First-principles data

r2SCAN run on Ba2Si5N8 (Pmn21) finished: net spin moment = 0.00 Bohr magnetons per atom
r2SCAN run on TmPt2B (P6222), (10-10) surface finished: surface energy per unit area = 1.88 J/m^2